Computed values

We ran HSE on N on O's site in amorphous In-Ga-Zn oxide (In:Ga:Zn = 3:2:1) (at an O site originally bonded to Ga at 1.85 Å, Ga at 1.88 Å, In at 2.20 Å) (remark: a learned potential made the glass; not checked against measurements, and a related check on crystals missed; one site in one model) and found that its transition level above valence band (+1/-1) is 1.81 eV.